Calculated properties

When Na on Si's site in 4H-SiC (P63mc) (4H polytype, quasi-cubic (k) Si site, neutral, 3 unpaired electrons, 1e20 defects/cm³, averaged over directions) is calculated with r²SCAN + T-matrix and Boltzmann transport (remark: this method missed its lab check; leaves out scattering by the defect's spin or reorientation; the change in the bonds probably reaches beyond the atoms calculated), the loss of lattice thermal conductivity (LTC) at 300 K is 58 % and the extra thermal resistivity at T = 300 K is 3.3 m K/kW.